- bare Rh(111), surface Rh atom (bonded to 9 Rh, and to Cl and Al of the adsorbate; 0.1 Å above the adsorbate-free surface's top heavy atom) beside intact adsorbed AlMeCl2, coverage 1.01 per nm²: r2SCAN+rVV10 d_min(Rh–Rh) 2.66 angstrom, largest bond length d(Rh–Rh) 2.78 angstrom, d(Rh–Cl_ads) 2.45 angstrom, d(Rh–Al_ads) 2.78 angstrom
- gas-phase dissociative ionization e⁻ + GaMe3(CO) → GaMe2(CO)⁺ + CH3 + 2 e⁻: CCSD(T)//ωB97X-D3(BJ) (remark: not checked against measurements) minimum energy thermochemically required for the reaction at 0 K 8.96 eV
- pristine TiN(100) after an uptake of 16.8 F atoms nm⁻², recoil ejection of F from the surface, 6.123 eV primary knock-on atom F in the topmost position, 1 F–Ti bond to the slab, directed along the normal toward vacuum, 0.71 nm² cell, 0 K, one simulation: r2SCAN molecular dynamics (remark: the fragment may still share charge with the slab where its flight was stopped) potential energy change ΔV at 7.14 fs along the trajectory 1.45 eV, potential energy change ΔV at 15.72 fs along the trajectory 3.01 eV, potential energy change ΔV at 24.42 fs along the trajectory 3.92 eV, potential energy change ΔV at 36.8 fs along the trajectory 4.41 eV, potential energy change ΔV at 50.74 fs along the trajectory 4.45 eV
- BH3 adsorbed on Mo(110) precovered with 10.7 O per nm², 1.12 nm² cell: optB88-vdW//rev-vdW-DF2 (remark: the same calculation in rev-vdW-DF2 missed its lab check on clean surfaces; the layer has a lower arrangement that the search missed) adsorption energy E_ads (negative = bound) -1.86 eV, change in adsorption energy relative to the clean surface (positive = weaker binding) 0.95 eV
- transfer of one H atom from adsorbed Cp to the Si-terminated Mo₃Si(110) surface to leave adsorbed cyclo[CCHCHCHCH]: harmonic transition-state theory on RPBE//rev-vdW-DF2 log10 of the forward rate coefficient in s⁻¹ at 200 °C 2.8, log10 of the forward rate coefficient in s⁻¹ at 300 °C 4.6, log10 of the forward rate coefficient in s⁻¹ at 400 °C 5.8, log10 of the reverse rate constant in s⁻¹ at 300 °C, per site at unit coverages 6.5
- amorphous InGaZnO₄ with a low mass density of 4.75 g cm⁻³, Zn atom (bonded to 4 O; 3.40 Å from the defect) at an O vacancy holding one H (charge -1; as H on metal; the missing O was bonded to 1 In and 3 Zn; nearest metals Zn at 1.7 Å, In at 2.0 Å, Zn at 2.3 Å, Zn at 3.1 Å and Zn at 3.2 Å): LAK on r2SCAN geometries (remark: such values missed their lab check; a learned potential made the glass; it may ionize in a larger cell; metals trap two of the electrons, and in HSE06 such forms are almost never as stable as charge +1) QCC C_Q for Zn-67 -20.8 MHz
- zinc-blende AlAs (F4̄3m, cubic), Cr at the Al position (Cr_{Al}), Δμi = 0 for all elements, relative to the elemental phases: hybrid DFT (HSE06) (remark: a hybrid suits this metal reservoir poorly; not checked against measurements) formation energy (EF = Eg/2) 1.84 eV, most stable charge state with the Fermi level at midgap 0.00 e, formation energy (charge +1, Fermi level at VBM) 1.56 eV, formation energy (charge 0, Fermi level at VBM) 1.84 eV, formation energy (charge -1, Fermi level at VBM) 2.90 eV
- amorphous InGaZnO_x (In/Ga/Zn molar ratio 1/1/2), Ga atom (neighbours O at 1.85, 1.86 and 1.86 Å; H at 1.58 Å; nearest metal Zn at 2.89 Å; 1.58 Å from the defect) at interstitial H (charge -1; as H on metal; nearest metals Ga at 1.6 Å, Zn at 2.1 Å, Zn at 3.0 Å, In at 3.2 Å and Zn at 3.3 Å): LAK ΔSCF on r2SCAN geometries (remark: not checked against measurements; a learned potential made the glass; usually not the lowest form at this charge; includes a lasting rearrangement of the glass; without the cell's charged background, about 0.2 eV higher per unit of positive charge) Ga 2p core-level binding energy shift relative to the Ga average in the defect-free film -0.20 eV
- gas-phase unimolecular decomposition of the CFI cation to CI + F⁺: ωB97M-V//ωB97X-D3(BJ) (remark: not checked against measurements) fragmentation energy at 0 K 13.14 eV
- TaN(101̄1) surface reaction TaBr₅* → TaBr₄* + Br* (ε phase, N-terminated slab): RPBE//rev-vdW-DF2 (remark: it probably has a faster way to split; a reactant or product has no intact minimum) ETS relative to the gas-phase reactant -2.34 eV
- the gas-phase dissociative ionization e⁻ + HfCp2(OMe) → HfCp(OMe) + Cp⁺ + 2 e⁻: B2GP-PLYP-D3(BJ)//ωB97X-D3(BJ) (remark: not checked against measurements) minimum energy thermochemically required for the reaction at 0 K 12.72 eV
- rock salt GaN with compensating vacancies on 4.17% of the cation sites and compensating vacancies on 4.17% of the N sites, fully relaxed Ga₄₆N₄₆ supercell: HSE06 on r2SCAN+rVV10 geometries (remark: not checked against measurements) valence band offset relative to the wurtzite phase (anion-aligned) -0.59 eV, shift of the conduction band minimum from its wurtzite-phase value, referenced to the anions 0.01 eV